With r2SCAN+rVV10, we obtain for the band of the antisymmetric Si-C stretch of CH3 bonded to Si (mixed with the motion of the slab's own bonds; rock of CH3 bonded to Si; 2 modes per cell) at the reacting site before the step O-SiMe3* + MoO2Cl2 → O-MoO2Cl* + SiMe3Cl (earlier: SiMe3(NMe2) binds at O-H and loses NMe2 as HNMe2) on α-cristobalite SiO2(101) with 4.9 single silanols per nm² (1.6 nm² cell) a mean length of the stretching bonds of 1.859 Å and a Cartesian force constant between the bond's two atoms (along the bond) of 15.3 eV/Å².